Computed values

When AuS3ThTl (Cmcm) is calculated with HSE06, the strong-absorption onset (α = 10 μm⁻¹) is 3.095 eV, the reflectance R at λ = 589 nm is 26.75 %, the refractive index at 589 nm is 3.142, the optical constant k at λ = 589 nm is 0.000, the refractive index at 193 nm is 1.907 and the optical constant k at λ = 193 nm is 2.022.
When FrLiPo (P4/nmm) is calculated with PBEsol, the C13 is 10.28 GPa, the C33 is 23.51 GPa, the C44 is 5.92 GPa, the Hill-averaged Poisson ratio is 0.266, the longitudinal sound velocity vl (polycrystalline) is 2.025 km/s and the transverse wave speed cT in a polycrystalline solid is 1.143 km/s.
We ran r2SCAN on CaGe2MgNi (I-4m2) and found that its a-axis length is 4.111 Å and its length of lattice vector c is 10.94 Å.
We ran mTASK on the (100) surface of CuGe2PtSr (I-4m2) (12.9 Å thick layer) and found that its calculated energy band gap is 0.0 eV.
We ran HSE06 on Au replacing Rh (site 1 of 3) in B4Ir3Rh3Sc2 (P2/m) (1 out of 6) and found that its average DOS within approximately ±0.4 eV of the Fermi level is 0.255 states/eV per atom.
We ran SCAN0 on a neutral Ga-on-As antisite (next to 2 Al, 1 Ga and 1 In) in AlAs3GaIn (C2) (36-site supercell) (remark: doubtful: the moment doesn't fit the electron count, so bands are partly filled on this k-mesh) and found that its calculated max. energy gap near EF is 0.624 eV, its calculated E_LUMO − E_HOMO is 0.000 eV, its net spin magnetic moment per cell is 1 μ_B and its largest single-site spin moment (m_max) is 0.149 μ_B.
We ran PBEsol+SOC on the (10-10) surface of Li3CeSb2 (P-3m1) (15.7 Å film) and found that its γ_surf is 1.0 J m⁻².
When a neutral Zr-on-Hf antisite in Sc4Hf3ZrN8 (R-3m) (32-atom cell) is calculated with SG4, the average DOS within approximately ±0.4 eV of the Fermi level is 0.229 states/eV per atom.